Simulation summary

FePt2, (10-10) film, about 13 Å thick / PBEsol+DMFT / calculated band-gap energy: 0.00 eV
Hf3Ti2S5Se5 [Cm, no. 8] / r2SCAN+rVV10 / calculated band-gap energy: 0.22 eV
Sc2Sb2SeS5 [Pm, no. 6] / RS-DDH+SOC / calculated band-gap energy: 1.40 eV
KCaClBr2(110) [Cmcm, no. 63], 12.1 Å slab / HISS+SOC / calculated band-gap energy: 5.69 eV